Compound, Space group, System, measured, Theory, Result
PbSb₂Te₄, R3̄m, "free-standing 2D crystal, 2 layers", -, r²SCAN+rVV10, mean distance to the nearest neighbour 3.087 Å; height between the outermost atoms 25.38 Å; mean spacing of the layers 14.19 Å
BaAl₂B₂O₇, R32, -, -, DFT-r2SCAN, volume 15 Å³/atom
TiTaO₄, Cmmm, "Ta-site Bi (Bi_Ta), under -1% of biaxial strain in the (100) plane ({110} on the underlying tetragonal axes), 1 in 4", -, WC, largest spin moment on one atom 0.178 μB
(1 0 0)-oriented Ga₆P₃Sb₂As surface, C2, 12.3 Å film, -, PET-OMat-S+D3(BJ) (machine-learned potential), surface energy 0.7 J/m2
(0 0 1)-oriented FeB-type titanium monosilicide surface, -, 7.4 Å film, -, DFT-PBEsol, density of states within about 0.2 eV of the Fermi level 1.045 states/eV per atom
ordered Sc₀.₅In₀.₅N, P3m1, -, -, DFT-PBEsol, energy of formation -0.9 eV/atom
Hf₅Co₄Ni, P4/mmm, -, -, PET-OMat-S (machine-learned potential), bulk modulus 144 GPa
wurtzite InN, P63mc, "(11-20) surface, 10.7 Å film", InN (P63mc): electron affinity = 5.8 eV (approximate value), r²SCAN0, electron affinity 4.5 eV
NaPb₃, Pm3̄m, "Pb-site In (In_Pb), 4.17% In", -, DFT-PBEsol, lattice constant a 4.841 Å; mean distance from the doped site to its 12 nearest neighbours 3.397 Å; change in volume per atom -0.546 %
MnFePd3Ni3, Pmmm, "Li substituting for Pd (next to 4 Mn, 4 Ni and 4 Pd), 16.7% Li", -, DFT-PBEsol, density of states within about 0.4 eV of the Fermi level 0.702 states/eV per atom; spin polarisation near the Fermi level -26.94 %; net spin moment of the cell 18.4 μB; largest spin moment on one atom 3.609 μB
ordered Ge₀.₅Si₀.₅S₂, I4̄, -, -, vdW-DF-cx, calculated widest gap near the Fermi level 2.324 eV; calculated gap between filled and empty levels 2.324 eV
MgGeSn₂O₆, R3, -, -, DFT-PBE, bulk modulus 122 GPa